Compound & Symmetry & Method & Calculated energy gap [eV] & experiment \\
\hline
rhombohedral PbSb$_2$S$_4$ & R$\bar{3}$m, #166 & rev-vdW-DF2 & 0.33 & PbSb2S4 (zinkenite, F5_6 orthorhombic, Pnma): band gap 1.13 eV (300 K, photoconductivity spectra) \\
GdY3O4F4 & Cm & DFT (PBEsol) & 3.81 & - \\